Calculated properties

Calculations on NbPtCu (P-6m2) with MACE-MPA-0 (machine-learned potential) yield a second-order elastic constant C<sub>44</sub> of 34.38 GPa, a Poisson's ratio ν<sub>H</sub> in the Hill approximation of 0.360, a polycrystalline longitudinal sound velocity of 4.967 km s⁻¹, a S-wave velocity of the polycrystalline material of 2.326 km s⁻¹ and a Debye temperature from elastic constants of 314.7 K.